{"compound": "RuO(CH2CHCHCH2)* → RuO* + CH2CHCHCH2* on Ru(10-11)", "method": "RPBE//rev-vdW-DF2", "remark": "this method puts whole depositions too far uphill", "reaction energy with each species adsorbed separately [eV]": 0.08}
{"compound": "reaction MoCp(CO)3* → MoCp(CO)2* + CO* on Mo(110)", "method": "optB88-vdW//rev-vdW-DF2", "remark": "this method puts whole depositions too far uphill", "reaction energy with each species adsorbed separately [eV]": 0.10}